{"compound": "amorphous InGaZnO_x (In/Ga/Zn molar ratio 1/1/4)", "system": "Ga atom (neighbours O at 1.81, 1.82, 1.84 and 1.89 Å; nearest metal Zn at 2.79 Å; 4.6 Å from the defect) at an O vacancy (charge +1; the missing O was bonded to 1 In, 1 Ga and 1 Zn; nearest metals Ga at 1.7 Å, In at 2.1 Å, Zn at 2.4 Å, In at 3.5 Å and In at 3.5 Å)", "method": "LAK on r2SCAN geometries", "remark": "a learned potential made the glass; it may ionize in a larger cell; this form is never the stable one in HSE06", "s-orbital spin population in the atom's PAW sphere [electrons]": 0.005, "p-projected spin density integrated over the atomic PAW sphere [electrons]": 0.006, "spin-up minus spin-down d occupation in the atom's PAW sphere [electrons]": 0.002}
{"compound": "amorphous In-Ga-Zn oxide (In:Ga:Zn = 2:1:2)", "system": "Ga atom (neighbours O at 1.84, 1.87 and 1.88 Å; nearest metal In at 3.03 Å; 1.68 Å from the defect) with the most spin in its sphere at an O vacancy (charge +1; the missing O was bonded to 2 Ga and 1 Zn; nearest metals Ga at 1.7 Å, Zn at 2.0 Å, Ga at 2.3 Å, Zn at 3.0 Å and In at 3.1 Å)", "method": "HSE06 on r2SCAN geometries", "remark": "a learned potential made the glass; it may ionize in a larger cell; this form is never the stable one in HSE06", "s-orbital spin population in the atom's PAW sphere [electrons]": 0.114, "p-projected spin density integrated over the atomic PAW sphere [electrons]": 0.098, "spin-up minus spin-down d occupation in the atom's PAW sphere [electrons]": 0.009}
{"compound": "amorphous Ga-Zn mixed oxide with a molar Ga-to-Zn ratio of 1:5", "system": "O atom (neighbours Zn at 1.91 Å (which has 3 O), Zn at 2.01 Å (4 O), Zn at 2.05 Å (4 O), Zn at 2.08 Å (4 O); 3.82 Å from the defect) at an O vacancy holding one H (charge 0; as H on metal; the missing O was bonded to 5 Zn; nearest metals Zn at 2.0 Å, Zn at 2.2 Å, Zn at 2.2 Å, Zn at 2.4 Å and Zn at 2.4 Å)", "method": "LAK on r2SCAN geometries", "remark": "a learned potential made the glass; it may ionize in a larger cell; this form is never the stable one in HSE06", "s-orbital spin population in the atom's PAW sphere [electrons]": 0.005, "p-projected spin density integrated over the atomic PAW sphere [electrons]": 0.054}
{"compound": "amorphous InGaZnO4", "system": "Zn atom (neighbours O at 1.91, 1.93, 1.96 and 2.00 Å; nearest metal Zn at 2.96 Å; 6.22 Å from the defect) at interstitial H (charge 0; as H on metal; nearest metals Zn at 1.6 Å, In at 2.0 Å, Zn at 2.5 Å, Zn at 2.7 Å and Ga at 3.0 Å)", "method": "HSE06 on r2SCAN geometries", "remark": "a learned potential made the glass; the structure isn't a minimum in HSE06; this form is never the stable one in HSE06", "s-orbital spin population in the atom's PAW sphere [electrons]": 0.000, "p-projected spin density integrated over the atomic PAW sphere [electrons]": 0.000, "spin-up minus spin-down d occupation in the atom's PAW sphere [electrons]": 0.001}
{"compound": "amorphous In-Ga mixed oxide with a molar In-to-Ga ratio of 1:1", "system": "In atom (neighbours O at 2.05, 2.05, 2.12, 2.19 and 2.20 Å; nearest metal Ga at 3.13 Å; 2.35 Å from the defect) at an O vacancy (charge +1; the missing O was bonded to 1 In and 2 Ga; nearest metals Ga at 1.8 Å, Ga at 1.9 Å, In at 2.3 Å, In at 3.5 Å and Ga at 3.6 Å)", "method": "HSE06 on r2SCAN geometries", "remark": "a learned potential made the glass; this form is never the stable one in HSE06", "s-orbital spin population in the atom's PAW sphere [electrons]": -0.001, "p-projected spin density integrated over the atomic PAW sphere [electrons]": 0.000, "spin-up minus spin-down d occupation in the atom's PAW sphere [electrons]": 0.002}
{"compound": "amorphous InGaZnO_x (In/Ga/Zn molar ratio 1/3/2)", "system": "Ga atom (neighbours O at 1.79, 1.82 and 1.84 Å; nearest metal Ga at 2.67 Å; 1.87 Å from the defect) at an O vacancy (charge +1; the missing O was bonded to 2 Ga and 1 Zn; nearest metals Ga at 1.9 Å, Ga at 1.9 Å, Zn at 2.8 Å, Ga at 3.2 Å and Ga at 3.3 Å)", "method": "LAK on r2SCAN geometries", "remark": "a learned potential made the glass; this form is never the stable one in HSE06", "s-orbital spin population in the atom's PAW sphere [electrons]": 0.033, "p-projected spin density integrated over the atomic PAW sphere [electrons]": 0.074, "spin-up minus spin-down d occupation in the atom's PAW sphere [electrons]": 0.018}
{"compound": "amorphous In-Ga-Zn oxide (In:Ga:Zn = 3:1:2)", "system": "In atom (neighbours O at 2.10, 2.11, 2.14, 2.19 and 2.33 Å; nearest metal Zn at 2.90 Å; 1.91 Å from the defect) at an O vacancy (charge +1; the missing O was bonded to 2 In, 1 Ga and 1 Zn; nearest metals In at 1.7 Å, In at 1.9 Å, Ga at 2.2 Å, Zn at 3.0 Å and Ga at 3.4 Å)", "method": "r2SCAN", "remark": "a learned potential made the glass; it may ionize in a larger cell; this form is never the stable one in HSE06", "s-orbital spin population in the atom's PAW sphere [electrons]": 0.031, "p-projected spin density integrated over the atomic PAW sphere [electrons]": 0.035, "spin-up minus spin-down d occupation in the atom's PAW sphere [electrons]": 0.011}
{"compound": "amorphous InGaZnO_x (In/Ga/Zn molar ratio 3/2/1)", "system": "Ga atom (neighbours O at 1.84, 1.84 and 1.88 Å; nearest metal Ga at 3.03 Å; 1.98 Å from the defect) with the most spin in its sphere at an O vacancy (charge +1; the missing O was bonded to 2 In, 1 Ga and 1 Zn; nearest metals Ga at 2.0 Å, Zn at 2.5 Å, In at 2.7 Å, In at 3.1 Å and In at 3.6 Å)", "method": "HSE06 on r2SCAN geometries", "remark": "a learned potential made the glass; it may ionize in a larger cell; this form is never the stable one in HSE06", "s-orbital spin population in the atom's PAW sphere [electrons]": 0.105, "p-projected spin density integrated over the atomic PAW sphere [electrons]": 0.099, "spin-up minus spin-down d occupation in the atom's PAW sphere [electrons]": 0.009}
{"compound": "amorphous InGaZnO_x (In/Ga/Zn molar ratio 1/3/6)", "system": "Ga atom (neighbours O at 1.83, 1.87 and 1.88 Å; nearest metal Ga at 2.90 Å; 4.12 Å from the defect) with the most spin in its sphere at an O vacancy holding one H (charge 0; as H on metal; the missing O was bonded to 1 Ga and 3 Zn; nearest metals Ga at 1.8 Å, Zn at 1.9 Å, Zn at 2.2 Å, Zn at 2.7 Å and Zn at 3.3 Å)", "method": "LAK on r2SCAN geometries", "remark": "a learned potential made the glass; this form is never the stable one in HSE06", "s-orbital spin population in the atom's PAW sphere [electrons]": 0.132, "p-projected spin density integrated over the atomic PAW sphere [electrons]": 0.123, "spin-up minus spin-down d occupation in the atom's PAW sphere [electrons]": 0.006}
{"compound": "amorphous InGaZnO_x (In/Ga/Zn molar ratio 2/1/3)", "system": "In atom (neighbours O at 2.12, 2.13, 2.13, 2.16 and 2.18 Å; nearest metal Zn at 3.13 Å; 4.85 Å from the defect) at an O vacancy (charge +1; the missing O was bonded to 3 In and 1 Zn; nearest metals Zn at 1.9 Å, In at 2.1 Å, In at 2.6 Å, In at 2.6 Å and In at 3.2 Å)", "method": "LAK on r2SCAN geometries", "remark": "a learned potential made the glass; it may ionize in a larger cell; this form is never the stable one in HSE06", "s-orbital spin population in the atom's PAW sphere [electrons]": 0.002, "p-projected spin density integrated over the atomic PAW sphere [electrons]": 0.002, "spin-up minus spin-down d occupation in the atom's PAW sphere [electrons]": 0.001}
{"compound": "amorphous In-Ga-Zn oxide (In:Ga:Zn = 5:1:3)", "system": "Zn atom (neighbours O at 1.91, 1.98, 1.99 and 2.32 Å; nearest metal Ga at 2.91 Å; 4.74 Å from the defect) at an O vacancy holding one H (charge 0; as H on metal; the missing O was bonded to 2 In, 1 Ga and 1 Zn; nearest metals In at 2.0 Å, In at 2.0 Å, In at 2.6 Å, In at 3.3 Å and Ga at 3.5 Å)", "method": "LAK on r2SCAN geometries", "remark": "a learned potential made the glass; the structure isn't a minimum in HSE06; it may ionize in a larger cell; this form is never the stable one in HSE06", "s-orbital spin population in the atom's PAW sphere [electrons]": 0.009, "p-projected spin density integrated over the atomic PAW sphere [electrons]": 0.004, "spin-up minus spin-down d occupation in the atom's PAW sphere [electrons]": -0.001}
{"compound": "amorphous InGaZnO_x (In/Ga/Zn molar ratio 4/2/3)", "system": "In atom (neighbours O at 2.14, 2.19, 2.19, 2.19, 2.21 and 2.22 Å; nearest metal Zn at 3.28 Å; 3.43 Å from the defect) at interstitial H (charge 0; as H on metal; nearest metals Zn at 1.8 Å, In at 2.0 Å, Zn at 3.1 Å, In at 3.1 Å and Zn at 3.1 Å)", "method": "r2SCAN", "remark": "a learned potential made the glass; the structure isn't a minimum in HSE06; this form is never the stable one in HSE06", "s-orbital spin population in the atom's PAW sphere [electrons]": -0.002, "p-projected spin density integrated over the atomic PAW sphere [electrons]": -0.002, "spin-up minus spin-down d occupation in the atom's PAW sphere [electrons]": 0.000}